Calculated properties

crystal & symmetry & case & functional & remark & N(E) within ~0.2 eV of E$_{F}$ [states/eV per atom] \\
\hline
TaGeC$_{2}$ & P6$_{3}$mc & in the TaSiC$_{2}$ lattice & PBE & doubtful & 0.325 \\
Zn$_{4}$As$_{2}$S & P4/mmm & - & optB88-vdW & - & 0.276 \\